{"compound": "monoclinic BiAlCa2O6", "space_group": "P2_1/c", "system": "(010) surface plane, 5.6 Å thin film", "method": "TM", "ionization potential [eV]": 5.1}
{"compound": "hexagonal CuPt3Sc3Ge2", "space_group": "P-62m", "system": "(10-10) surface plane, 17.0 Å thin film", "method": "PET-MAD-S 1.6 (machine-learned potential)", "γ_surf [J/m2]": 1.9}
{"compound": "tetragonal NiCo2Rh", "space_group": "I4/mmm", "system": "(100) surface plane, 3.6 Å thin film", "method": "vdW-DF2", "density of states N(E) averaged over approximately EF ± 0.2 eV [states/eV per atom]": 1.225, "spin polarization near the Fermi level [%]": -64.20, "maximum atom-resolved spin moment [Bohr magnetons]": 1.898}
{"compound": "LaBS3", "space_group": "P21/m", "system": "(100) surface, 20.1 Å film", "method": "SevenNet-0 (machine-learned potential)", "γ_surf [J/m2]": 0.2}
{"compound": "zinc metagermanate ilmenite", "system": "Cr_{Ge} defect, 1 of 8 replaced", "method": "PBEsol", "total spin magnetic moment of the cell [Bohr magnetons]": 2, "maximum atom-resolved spin moment [Bohr magnetons]": 1.965}
{"compound": "ScAuAg", "system": "(100) film, about 9 Å thick", "method": "r2SCAN", "electron work function [eV]": 3.8}
{"compound": "Sc4FeBi", "space_group": "C2/c", "system": "(001) surface, 7.7 Å film", "method": "mBEEF", "remark": "doubtful: it includes the strain energy of another functional's geometry", "γ_surf [J/m2]": 1.3}
{"compound": "Ba4Ag2Ga", "space_group": "R-3m", "method": "HSEsol", "density of states N(E) averaged over approximately EF ± 0.4 eV [states/eV per atom]": 0.651}
{"compound": "rhombohedral Fe7Zr6", "space_group": "R-3m", "method": "PET-OMat-S (machine-learned potential)", "elastic stiffness constant C44 [GPa]": 42.56, "polycrystalline Poisson's ratio ν (Hill average)": 0.314, "isotropic aggregate VP [km s⁻¹]": 4.800, "transverse elastic wave velocity in the polycrystal [km s⁻¹]": 2.499, "elastic Debye temperature θD [K]": 331.5}
{"compound": "cubic Au7Ni", "space_group": "Fm-3m", "system": "Au_{i}^0 defect, supercell size: 32 atoms", "method": "r2SCAN", "max. displacement of host atoms [Å]": 1.105}
{"compound": "tetragonal MgSrBa2", "space_group": "P4mm", "method": "PBEsol", "remark": "without LO-TO splitting", "highest optical phonon frequency at Γ [cm-1]": 163}
{"compound": "monoclinic CuKH2", "space_group": "C2/m", "system": "(110) surface plane, 12.5 Å thin film", "method": "HISS", "electron affinity χ [eV]": 1.1}
{"compound": "TiZr2S6", "system": "Va_{Zr}^0 defect in a sheet, supercell size: 27 atoms", "method": "MS2", "remark": "doubtful", "electron affinity χ [eV]": 5.5}
{"compound": "Ca2Mg2Cu", "space_group": "R-3m", "system": "(11-20) surface, 10.4 Å film", "method": "r2SCAN", "nearest-neighbor distance averaged over all atoms [Å]": 2.765, "separation of the film's two opposite outermost atomic planes [Å]": 7.990, "shortest interatomic distance [Å]": 2.637}
{"compound": "orthorhombic WVTaSi6", "space_group": "Fmm2", "system": "(010) surface plane, 15.8 Å thin film", "method": "r2SCAN+D3(BJ)-ATM", "density of states N(E) averaged over approximately EF ± 0.2 eV [states/eV per atom]": 0.421}
{"compound": "In2CrTeO8", "space_group": "Cmmm", "system": "Br substituting for O (next to 1 Cr), 1 in 16", "method": "r2SCAN+rVV10", "calculated largest eigenvalue gap in the neighborhood of the Fermi level [eV]": 0.732, "calculated HOMO-LUMO gap [eV]": 0.071}